First-principles data

According to r2SCAN ΔSCF on HSE06 geometries, an O atom (bonded to 3 Si at 1.71 to 1.87 Å; 2.3 Å from the defect's centre; 0.5 Å into the 4H-SiC from the interface) at a Si vacancy (charge +1; spin moment 1 μB; 2.2 Å into the 4H-SiC from the interface) in a stack of SiO2/4H-SiC(11-20) (remark: atoms' shifts narrowly missed their lab check; one small model of the interface; the mean of any spin-split line; includes a wider rearrangement of the stack; atoms move off their sites; includes this model's interface dipole) has an oxygen 1s binding energy minus its average over the interior of the amorphous SiO2 lacking the defect of 1.37 eV.
At the PBEsol ΔSCF on r2SCAN+rVV10 geometries level, an O atom (in OH; bonded to H, and to 2 La of the surface; accepting an H bond from O) of reacted H2O2 (split into 2 × OH (on La)) on clean hexagonal La2O3(0001) (coverage 0.83 × 10¹⁴ cm⁻²) (remark: its lab check passed, but had no case like this; the substrate's O line converged slowly; other products may be lower; a little less sure, as it converged slowly) shows an O 1s chemical shift referenced to the substrate's own O 1s line of 1.83 eV.
According to r2SCAN ΔSCF on HSE06 geometries, an O atom (bonded to 2 Si at 1.62 to 1.70 Å and 1 Hf at 2.42 Å; 2.5 Å from the defect's centre; 0.9 Å into the amorphous SiO2 from the SiO2/HfO2 interface nearest the channel's upper face) at an O vacancy (charge 0; 1.6 Å into the amorphous SiO2 from the SiO2/HfO2 interface nearest the channel's upper face) in a stack of Si(001)/SiO2/HfO2 stack (remark: atoms' shifts narrowly missed their lab check; one small model of the interface) has a ΔEB(O 1s) relative to the average inside the defect-free amorphous SiO2 on the upper channel surface of 0.55 eV.
According to PBEsol ΔSCF on r2SCAN geometries, In replacing Hf paired with Sn replacing Hf in baddeleyite-type HfO2 (charge -1, atom: O with 2 Hf at 2.12 to 2.24 Å, 1 Sn at 2.14 Å and 1 In at 2.26 Å, 2.1 Å from the defect) (remark: such values missed their lab check) has an O 1s binding energy shift with respect to the corresponding site in the pristine bulk of -0.37 eV and an O 1s core-level binding energy shift relative to the average over O sites in the perfect crystal of -0.14 eV.
At the r2SCAN ΔSCF on r2SCAN+rVV10 geometries level, an O atom (in C2H7O3Ti; bonded to H and Ti; accepting an H bond from O, donating an H bond to O) of the adsorbed product of the step O-Ti(OMe)3* + H2O → O-Ti(OH)(OMe)2* + MeOH (earlier: Ti(OMe)4 monomer binds at O-H and loses OMe as MeOH) on hydroxylated anatase TiO2(001) at a terminal OH coverage of 4.7 nm⁻² (coverage 0.78 × 10¹⁴ cm⁻²) (remark: not checked against measurements; the real surface's full reconstruction is left out; the product may have lower forms) shows an O 1s core-level shift with respect to O bound to 2 H atoms in gaseous H2O of -3.18 eV, an initial-state contribution to the oxygen 1s chemical shift from oxygen with 2 bonded hydrogen neighbours in H2O vapour of 0.43 eV and a final-state effect on the O 1s core-electron binding energy shift from O bonded to 2 H in gaseous H2O of -3.61 eV.
At the LAK ΔSCF on r2SCAN geometries level, an O atom (of a hydroxyl; neighbours In at 2.22 Å (which has 6 O), In at 2.26 Å (6 O), Zn at 2.29 Å (5 O); H at 0.973 Å; 0.97 Å from the defect) at interstitial H (charge +1; as a hydroxyl; nearest metals Zn at 2.3 Å, Zn at 2.5 Å, In at 2.7 Å, In at 2.7 Å and In at 2.7 Å) in amorphous ternary oxide containing indium and zinc in a mole ratio of 1 to 2 (remark: a learned potential made the glass; without the cell's charged background, about 0.2 eV higher per unit of positive charge) shows an O 1s binding energy relative to the average for oxygen in the defect-free film of 1.57 eV.
At the PBEsol ΔSCF on r2SCAN geometries level, an O atom (bonded to 1 Ta at 1.99 Å and 2 Hf at 2.11 to 2.34 Å; 2.6 Å from the defect's centre; 1.9 Å into the amorphous HfO2 from the electrode's outer plane) at O on N's site (0.9 Å outside the electrode's outer plane) in a stack of amorphous HfO2 layer between (001)-oriented TaN electrodes with an additional 4.8 oxygen atoms per square nanometre (remark: atoms' shifts narrowly missed their lab check; one small model of the interface; the stack has a lower, rebuilt form; the shift's zero is unsure by a few tenths of an eV) shows an O 1s XPS peak shift toward higher binding energy relative to the mean line of defect-free a-HfO2 at 3–5.5 Å from the metal of -0.82 eV, an initial-state part of the O 1s XPS chemical shift, measured from the mean line position 3–5.5 Å away from the metal in amorphous HfO2 with the defect absent of -0.43 eV and an O 1s ΔBE, final-state part (ref. mean line 3–5.5 Å from the metal in defect-free a-HfO2) of -0.39 eV.
According to r2SCAN ΔSCF on HSE06 geometries, an O atom (bonded to 1 Si at 1.61 Å, 1 Zr at 2.16 Å and 1 Hf at 2.60 Å; 3.0 Å from the defect's centre; 0.3 Å into the amorphous SiO2 from the interface) at an O vacancy with added Cl (charge -1; 0.6 Å into the orthorhombic Hf0.5Zr0.5O2 from the interface) in a stack of layer of (100)-oriented o-Hf0.5Zr0.5O2 with an amorphous SiO2 underlayer (remark: atoms' shifts narrowly missed their lab check; one small model of the interface; the alloy is an ordered stand-in) has an O 1s chemical shift relative to the same atom in the absence of the defect of -0.54 eV.
According to PBEsol ΔSCF on HSE06 geometries, an O atom (bonded to 3 In at 2.06 to 2.28 Å; 3.4 Å from the defect's centre; 5.4 Å into the amorphous In2O3 from the interface) at Al on In's site with added H (charge +1; 3.5 Å into the amorphous In2O3 from the interface) in a stack of a-HfO2-coated a-In2O3 (remark: atoms' shifts narrowly missed their lab check; one small model of the interface; includes a wider rearrangement of the stack) has an O 1s chemical shift relative to the same atom in the absence of the defect of 0.32 eV, an O 1s ΔBE, initial-state part (with defect minus without, same atom) of 0.36 eV and a final-state (screening) contribution to the O 1s binding energy shift relative to the same atom in the defect-free structure of -0.04 eV.
At the HSE06 ΔSCF on r2SCAN geometries level, an O atom (neighbours Zn at 2.01 Å (which has 4 O), In at 2.09 Å (5 O), In at 2.14 Å (6 O), Zn at 2.16 Å (3 O); 2.92 Å from the defect) at an O vacancy with one H 2.8 Å away (charge -1; as H on metal; the missing O was bonded to 2 Ga and 2 Zn; the metals nearest to the vacant site are Ga at 1.5 Å, Ga at 1.6 Å, Zn at 2.5 Å, Zn at 2.8 Å and Ga at 3.6 Å) in InGaZnO4 in a low-density amorphous state at 5.24 g/cm³ (remark: not checked against measurements; a learned potential made the glass; metals trap two of the electrons, and in HSE06 such forms are almost never as stable as charge +1; without the cell's charged background, about 0.2 eV higher per unit of positive charge) shows an O 1s binding energy relative to the average for oxygen in the defect-free film of -0.55 eV.
At the r2SCAN ΔSCF on HSE06 geometries level, an O atom (bonded to 1 Al at 1.81 Å and 2 Ga at 1.91 Å; 1.9 Å from the defect's centre; 0.3 Å into the amorphous Al2O3 from the interface) at a Ga dangling bond (backed by two As and one O) (charge 0; spin moment 1 μB; 0.5 Å into the GaAs from the interface) in a stack of Al2O3/Ga-terminated GaAs(001) (remark: atoms' shifts narrowly missed their lab check; one small model of the interface; the mean of any spin-split line) shows an O 1s chemical shift relative to the same atom in the absence of the defect of -0.19 eV.
According to HSE06 ΔSCF, an O atom (bonded to 2 Si at 1.63 to 1.65 Å with an angle of 132°; 3.3 Å from the defect's centre; 1.8 Å into the amorphous SiO2 from the interface) at an O vacancy (charge 0; 0.4 Å into the Si0.5Ge0.5 from the interface) in a stack of SiO2/Si0.5Ge0.5(001) strained to Si (remark: atoms' shifts narrowly missed their lab check; one small model of the interface; the alloy is an ordered stand-in) has an oxygen 1s binding energy minus its average over the interior of the amorphous SiO2 lacking the defect of -0.76 eV.